First-principles data

We ran r2SCAN meta-GGA on Al2SiTe (#122) (strained +1.5% in shear between [001] and [100]) and found that its strain energy per atom is 0.769 meV atom⁻¹ and its shearing stress (τ) is 0.622 GPa.

When ZnS (zinc sulfide) (#156) (strained +5.4% in shear between [0001] and [1-100]) is calculated with Stillinger-Weber (force field), the strain energy per atom is 4.033 meV atom⁻¹ and the shearing stress (τ) is 1.304 GPa.

When MgY3N (#221) (under biaxial strain of -1.5% in the (001) plane) is calculated with SCAN, the strain energy per atom is 5.096 meV atom⁻¹ and the average in-plane stress (σ_xx + σ_yy)/2 (tensile > 0) is -2.390 GPa.

When LiNbO3-type magnesium titanate (under biaxial strain of +1% in the (10-10) plane) is calculated with r2SCAN meta-GGA, the strain energy per atom is 1.981 meV atom⁻¹ and the average in-plane stress (σ_xx + σ_yy)/2 (tensile > 0) is 3.069 GPa.

When chalcopyrite copper gallium telluride (#122) (uniaxial ε_[100] = +3%, ε_⊥ = 0) is calculated with GGA-PBEsol, the strain energy per atom is 5.793 meV atom⁻¹ and the uniaxial stress σ (positive in tension) is 2.275 GPa.

We ran BEEF-vdW on Mg2C3 (magnesium sesquicarbide) (#58) (-3.6% biaxial (001) strain at constant perpendicular cell length) and found that its strain energy per atom is 26.84 meV atom⁻¹ and its average in-plane stress (σ_xx + σ_yy)/2 (tensile > 0) is -9.806 GPa.

We ran GGA-PBEsol on KNa2P (#59) (under biaxial strain of -0.75% in the (001) plane) and found that its strain energy per atom is 0.315 meV atom⁻¹ and its average in-plane stress (σ_xx + σ_yy)/2 (tensile > 0) is -0.245 GPa.

We ran r2SCAN meta-GGA on γ-Sr2GeSe4 (-2.25% biaxial (001) strain at constant perpendicular cell length) and found that its strain energy per atom is 6.465 meV atom⁻¹ and its average in-plane stress (σ_xx + σ_yy)/2 (tensile > 0) is -1.653 GPa.

We ran rev-vdW-DF2 on orthorhombic silicon disulfide (#72) (-2.25% [010] uniaxial strain) and found that its strain energy per atom is 0.251 meV atom⁻¹ and its uniaxial stress σ (positive in tension) is -0.115 GPa.

We ran rigid-ion Morse (force field) on ZnGeO3 (zinc metagermanate) (#38) (+1.6% [010] uniaxial strain) and found that its strain energy per atom is 2.182 meV atom⁻¹ and its uniaxial stress σ (positive in tension) is 3.142 GPa.

When ordered Si0.5Ge0.375Sn0.125 (#8) (-3% biaxial (001) strain at constant perpendicular cell length) is calculated with HSEsol, the strain energy per atom is 23.00 meV atom⁻¹ and the average in-plane stress (σ_xx + σ_yy)/2 (tensile > 0) is -5.655 GPa.

We ran GGA-PBEsol on Tl3VO4 (thallium(I) orthovanadate) (#44) (-0.75% [100] uniaxial strain) and found that its strain energy per atom is 0.169 meV atom⁻¹ and its uniaxial stress σ (positive in tension) is -0.400 GPa.